Calculated properties

Compound, Space group, Functional, Result
NiPd₃Zn₁₂, "P4/mmm, tetragonal", r²SCAN, heat of formation -0.30 eV atom⁻¹
PdPtCl6, C2/m, r2SCAN+rVV10, electron effective mass along the c axis 0.74 m_e; effective electron mass in the b direction 3.8 m_e
CaMgOS, "Pca2₁, orthorhombic", r²SCAN, shear modulus 42.3 GPa; tensile modulus 107 GPa; Poisson's ratio 0.26; density 2.59 g cm⁻³; hydrostatic bulk modulus 75.4 GPa; universal anisotropy factor AU 0.23
Mn3Pd2Au6, C2/m, r²SCAN, number of electrons in occupied 3d states per Mn atom 5.5; occupied Mn 3d band center relative to the Fermi level -3.39 eV; number of electrons in occupied 4d states per Pd atom 9.5; occupied Pd 4d band center relative to the Fermi level -2.54 eV; number of electrons in occupied 5d states per Au atom 9.7; occupied Au 5d band center relative to the Fermi level -4.68 eV
CaRhAsO₆, "P3̄1c, trigonal", r²SCAN, mean combined spin moment of each Rh atom and the polarization it induces 1.99 μ_B
NbCuSn, Pnma, r²SCAN, L* (CIELAB colour) 76; redness (a*) 0.00; colour coordinate b* 3; chroma C* 3
CaMg3Ga, P21/m, r²SCAN, second-order elastic constant C46 -1.6 GPa
Y3Co4Ni2, P-6m2, r²SCAN, magnetization 0.12 T; degree of spin polarisation at the Fermi energy 52 %